Computed values

## TiSb3P (Pm)
HSE results
remark: doubtful: the cell and its end members may not have kept one structure
mixing energy relative to TiP4 and TiSb4 in the Cmmm structure: 46.76 meV atom⁻¹